First-principles data

At the r2SCAN level, Ti3TaAl2C2 (P3m1) shows a net spin moment of 0.0 μ_B/atom.
According to r2SCAN, SrThN2 (R-3m) has a G-modulus of 72 GPa and an elastic modulus (E) of 181 GPa.
At the r2SCAN level, Ag$_2$Se (Pnma) shows a r2SCAN electron-phonon coupling constant λ at a doping of 0.05 holes per atom of 0.283, a logarithmic average frequency of the Eliashberg function α²F(ω) from r2SCAN with 0.05 doped holes per atom of 7.5 meV, a superconducting T$_c$ from an anisotropic r2SCAN calculation at a hole concentration of 0.05 per atom of 0.0 K and a r2SCAN superconducting transition temperature at a doping of 0.05 holes per atom of 0.0 K.
According to r2SCAN, Nd$_2$Ho$_2$Ir$_3$ (R$\bar{3}$m) has a ρ of 12.21 g/cm³, a formation energy with respect to competing phases of -3 meV/atom and a total density of states (TDOS) at E$_F$ of 0.38 per eV per atom.
According to r2SCAN, the (100) surface of NdNiSi$_2$ (Cmcm) (spin-unpolarized) has a vacuum work function of 3.9 eV.
According to HSE06, HgThV$_2$O$_8$ (I$\bar{4}$m2) has a calculated lowest direct bandgap of 4.12 eV.
At the r2SCAN level, CsGdS$_4$ (P4/nbm) shows a thermal-conductivity-weighted median phonon mean free path at 300 K from r2SCAN BTE calculations of 16.0 nm and a proportion of heat-carrying phonon scattering due to four-phonon interactions in an r2SCAN BTE calculation at 300 K of 12.0 %.
At the r2SCAN level, ordered Ta$_{0.75}$Nb$_{0.25}$C (Cmmm) shows an electrical resistivity of a square nanowire 8 nm wide at 300 K (r2SCAN) of 27.9 micro-ohm cm.
At the r2SCAN level, the (112) surface of Cd$_2$SiS$_4$ (I$\bar{4}$) shows a surface energy γ of 0.5 J m-2.
According to r2SCAN, the (107) surface of Fe5Ni2 (I4/mmm) has a surface energy γ of 2.4 J m-2.
At the r2SCAN level, CuMnVO$_4$ (Cmcm) shows an incompressibility of 123 GPa.
At the r2SCAN level, Cd4O3(OH)2 (P-3m1) shows a high-frequency dielectric constant ε$_∞$ (r2SCAN) of 4.71.
At the Boltzmann equation in r²SCAN level, Sc₂MnH₆ (Fm3̄m) shows a mode-averaged phonon linewidth normalized by frequency at 300 K with the r2SCAN meta-GGA of 2.5 %.
According to HSE06, on the structure from r²SCAN+rVV10, of the electrons alone, at long wavelengths, NaCdSbS$_3$ (C2/c) has a HSE06 birefringence of 0.155 and a refractive index from the HSE06 hybrid functional of 2.576.
According to r²SCANh, Ag$_2$HgSiSe$_4$ (Pmn2$_1$) has a calculated bandgap energy of 1.0 eV.
According to HSE06, In4Se3 (Pnnm) has a calculated lowest direct bandgap of 0.61 eV. When it is measured, the band gap is 0.65 eV (approximate).
At the r2SCAN level, Si$_2$BAs (I$\bar{4}$2d) shows a V/N of 16 Å³/atom.
At the r²SCAN+rVV10 level, ZnSnF4 (Cmc21) shows a net spin moment of 0.0 μ_B/atom.
According to r2SCAN, NaTi8O13 (R-3) has a V/N of 11 Å³/atom.
According to r2SCAN, the (31$\bar{4}$) surface of Cu$_6$Sn$_5$ (C2/c) has a surface energy γ of 0.9 J m-2.
According to strained cells' stresses (r²SCAN), Rb$_2$WO$_4$ (C2/m) has a longitudinal elastic modulus (AMSET input) of 43 GPa.
At the Boltzmann equation in r²SCAN, with Te's mass set to 45 level, Sc$_2$TeO$_6$ (P321) (temperature: 300, mass of: Te, mass: 45.0) shows an off-diagonal share of the phonon thermal conductivity at 300 K from r2SCAN Boltzmann transport with one atomic species assigned a different mass of 8.14 %, a four-phonon contribution to the total scattering rate of heat-carrying phonons at 300 K with one element's mass modified (BTE, r2SCAN) of 2.4 %, a mean free path above which phonons carry half of the heat at 300 K (Boltzmann transport equation, r²SCAN, altered mass for one element) of 55.9 nm, an a-axis lattice thermal conductivity κ$_{lat}$ at 300 K with mass substitution on one element (r2SCAN, phonon BTE) of 7.30 W/m·K, a κ$_l$,b (300 K, BTE, r2SCAN, mass substitution on one element) of 7.30 W/m·K and a κ$_{ph}$ ∥ c (300 K, phonon BTE, DFT-r2SCAN, modified mass for one element) of 8.01 W/m·K.
At the HSE06 level, CdAl$_4$As$_4$Se (R3m) shows a largest principal value of the lattice thermal conductivity tensor at 300 K (HSE06, phonon BTE) of 21.46 W/m·K.
At the r²SCAN+rVV10 level, CoC$_6$N$_6$H$_3$ (P$\bar{3}$1m) shows a V/N of 12 Å³/atom.